Computed values

With transition-state theory on optB88-vdW//r2SCAN+rVV10, we obtain for the reaction butanal → C4H7O* + H* (as an enolate) on non-crystalline Al₂O₃ with 7.2 surface OH groups per square nanometer (surface cell area 1.11 nm², p = 10 Pa) (remark: r2SCAN+rVV10 missed its lab check on sticking probabilities; a by-product's leaving isn't counted; includes a surface proton's move; one patch of a glass that a learned potential made; the product can fall back, so it assumes a further step that takes 1 s; the slab has a lower form; with estimated vibrations) a base-10 logarithm of the per-site net rate in s⁻¹ at 150 °C, assuming no competing reactions of -12.5, a base-10 logarithm of the per-site net rate in s⁻¹ at 250 °C, assuming no competing reactions of -12.9, a base-10 logarithm of the per-site net rate in s⁻¹ at 350 °C, assuming no competing reactions of -13.2 and a base-10 logarithm of the per-site net rate in s⁻¹ at 450 °C, assuming no competing reactions of -13.4.